{"compound": "ScYO3", "space_group": "R-3c", "method": "MACE-MPA-0 (machine-learned potential)", "E_form [eV per atom]": -3.4}
{"compound": "CaSrTiZrO6", "space_group": "F-43m", "method": "SevenNet-l3i5 (machine-learned potential)", "E_form [eV per atom]": -3.1}